{"compound": "barium strontium copper oxide (BaSrCu3O5)", "space_group": "Amm2, #38", "method": "SevenNet-0 (machine-learned potential)", "highest Gamma-point phonon wavenumber of the calculated cell [cm-1]": 542.4, "mixing enthalpy with respect to Cmmm Sr2Cu3O5 and Cmmm Ba2Cu3O5 [meV/atom]": 13.18}
{"compound": "Ga8PAs7", "space_group": "I-42m, #121", "system": "Pb(Ga) center (next to 3 As and 1 P), 1 in 16", "method": "DFT (PBEsol)", "remark": "doubtful", "ΔE_sub [eV]": 1.78}
{"compound": "thallium aluminum molybdenum oxide (TlAlMo2O8)", "space_group": "P-3m1, #164", "system": "(10-10) slab, 4.8 Å film", "method": "r2SCAN meta-GGA", "vacuum work function [eV]": 4.74}
{"compound": "barium gallium oxide (Ba4GaO)", "space_group": "Pmn21, #31", "method": "HSE06 hybrid DFT", "DOS near EF (about ±0.4 eV) [states/eV per atom]": 0.730}